HSE06 on r2SCAN+rVV10 geometries gives Ca-substituted perovskite BaTiO₃ (6 Ca on Ba sites per 8 formula units) (one quasi-random cell, stress-free) (remark: not checked against measurements; the perovskite cell's tilts and polarity may come from its cation order) an energy measured from the phase-separated perovskites 0.25 BaTiO₃ + 0.75 CaTiO₃ of 106.3 meV per formula unit.